Computed values

Q: What does DFT-HSE06 give for CuZn3GaS5 [P1, triclinic]?
A: The calculated E_g is 2.70 eV.

Task: estimate the DFT-r2SCAN result for the (111) face of TmPd2Si [Pnma, orthorhombic].
Answer: surface energy 1.56 J/m²

Q: What does DFT-r2SCAN give for LiIn [Fd-3m]?
A: The modulus of rigidity (G) is 17 GPa and the modulus of elasticity is 45 GPa.

Task: estimate the r²SCAN+U with independent particles and r²SCAN+U's gap result for CuMnVO4 [Cmcm, orthorhombic].
Answer: spread of the absorption onset energy E_onset between polarisations 0.11 eV, high-frequency dielectric constant ε_∞ in the independent-particle approximation 6.16, optical absorption coefficient α at 589 nm 11.68 per μm and photovoltaic efficiency limit for an absorber thickness of 30 nm 12.05 %

Q: What does HSEsol give for 2H-copper scandium oxide?
A: The E_f is -2.60 eV atom⁻¹.

Task: estimate the DFT-r2SCAN result for LaAgTe2 [P3m1, trigonal].
Answer: mean atomic volume 34.4 Å³ per atom

Q: What does DFT-r2SCAN give for ZrSnO4 [P2/c]?
A: The E_f is -2.77 eV atom⁻¹.

Q: What does r²SCAN+U give for La2ZnNiO6 [R-3]?
A: The phonon frequency with the largest IR intensity is 597 cm⁻¹, the integrated intensity of the strongest infrared band is 1905 km/mol per formula unit, the volume-normalised total infrared band strength is 70.36 km/mol per Å³, the relative contribution of the strongest band to the total infrared intensity is 24 % and the highest Γ-point phonon frequency without LO–TO splitting is 659 cm⁻¹.

Q: What does DFT-HSE06 give for SrAs2S4 [P1, triclinic]?
A: The smallest HSE06 direct gap between the first and second conduction bands near the band edge (up to 5 eV) is 0.50 eV and the averaged effective mass of the heavier carrier type with the HSE06 hybrid functional is 1.605 m0.

Task: estimate the DD-r²SCANH with spin-orbit coupling result for K2BaO2 [P-3m1].
Answer: minimum direct energy gap less the fundamental gap with the dielectric-dependent hybrid DD-r²SCANH 0.37 eV

Task: estimate the DFT-PBEsol result for Sc2NiGe [P21/m, monoclinic].
Answer: modulus of rigidity (G) 54 GPa and modulus of elasticity 137 GPa

Q: What does r²SCAN+rVV10 give for La3GaO6 [Cmc21, orthorhombic] (remark: without LO-TO splitting)?
A: The maximum zone-center phonon frequency (no LO-TO splitting) is 644 cm⁻¹.

Task: estimate the linear response in r²SCAN result for Ca2LaRh [Pnma, orthorhombic] (spin-orbit: if heavy).
Answer: r2SCAN electron-phonon coupling constant λ including any spin-orbit correction 0.31

Task: estimate the DFT-HSE06 result for thorium(IV) selenide (ThSe2) [Pnma, orthorhombic].
Answer: calculated minimum direct band gap 1.23 eV

Task: estimate the HSE06+D3 result for ZrGeO3 [R-3, rhombohedral] (temperature: 300).
Answer: HSE06 lattice thermal conductivity κ_lat in the c direction at 300 K from the phonon Boltzmann equation 2.10 W/m-K

Task: estimate the DFT-HSE06 result for Y4CuI5 [C2/m, monoclinic].
Answer: calculated E_g 0.00 eV

Task: estimate the the bands' velocities (r²SCAN, with PBEsol's spin-orbit correction) result for Zr2Pd2Au [Cmcm, orthorhombic].
Answer: r2SCAN plasma frequency 3.29 eV

Q: What does DFT-r2SCAN give for Fe3AlH [Pm-3m, cubic]?
A: The degree of cancellation of the positive thermal expansivity contribution by negative-γ phonon modes at T = 300 K (r2SCAN meta-GGA) is 0.00 % and the fully quasi-harmonic mean linear thermal expansivity at T = 300 K computed with r2SCAN is 10.7 10⁻⁶/K.

Task: estimate the G0W0 with spin-orbit coupling result for Ga2Si2O7 [P21/c, monoclinic].
Answer: calculated E_g 7.06 eV

Q: What does PBEsol, with the gap widened to HSE06's give for Zn2SnS4 [I-42m, tetragonal]?
A: The optical dielectric constant ε_∞ with the gap opened to match HSE06 is 5.5 and the static dielectric constant with the band gap corrected to the HSE06 value is 8.6.

Q: What does DFT-r2SCAN give for PbSc2Te4 [C2/m, monoclinic]?
A: The density is 5.80 g/cm^3 and the E_coh is 4.00 eV atom⁻¹.

Q: What does DFT-r2SCAN give for Zr2Mo2C3 [C2/m, monoclinic]?
A: The mean atomic volume is 13.2 Å³ per atom.

Q: What does DFT-r2SCAN give for SrLaFeRuO6 [Pc, monoclinic]?
A: The compression modulus is 177 GPa.

Task: estimate the HSE06 with spin-orbit coupling result for CuHg2AlSe4 [I-4, tetragonal].
Answer: calculated E_g 0.79 eV

Q: What does DFT-HSE06 give for ordered Ba0.875Sr0.125TiO3 [I4mm, tetragonal]?
A: The calculated E_g is 3.37 eV.

Task: estimate the r²SCAN+rVV10 result for the (001) face of chalcopyrite cadmium tin diphosphide [I-42d, tetragonal].
Answer: surface energy 0.85 J/m²

Task: estimate the DFT-r2SCAN result for Mg3Zr2O7 [Cmcm, orthorhombic].
Answer: total magnetic moment per atom 0.00 μB per atom

Task: estimate the DFT-r2SCAN result for Gd3ScO6 [Ia-3, cubic].
Answer: modulus of rigidity (G) 63 GPa and modulus of elasticity 164 GPa

Task: estimate the DFT-r2SCAN result for Sc5Bi4Te [I4/m, tetragonal].
Answer: density 7.36 g/cm^3, energy relative to the most stable decomposition products 12 meV/atom, E_coh 4.09 eV atom⁻¹ and DOS at the Fermi level 0.30 per eV per atom

Task: estimate the r²SCAN+rVV10 result for Sb2TeSe2 [C2/m, monoclinic].
Answer: density 5.88 g/cm^3, energy relative to the most stable decomposition products 16 meV/atom and E_coh 2.91 eV atom⁻¹

Task: estimate the DFT-r2SCAN result for Hf2Zn3 [Cmcm, orthorhombic].
Answer: average interband ε_2 from 800 to 2500 nm 29.4, mean absorption cross section per unit volume of a small sphere in water at wavelengths from 700 to 1350 nm 7.3 μm² per μm³ and mean absorption cross section per unit volume of a small sphere in water at wavelengths from 400 to 700 nm 18.7 μm² per μm³

Task: estimate the a fit to the RPA's screening (on r²SCAN's bands) result for Zr3SnO8 [P-43m, cubic].
Answer: reciprocal screening length 1.49 Å⁻¹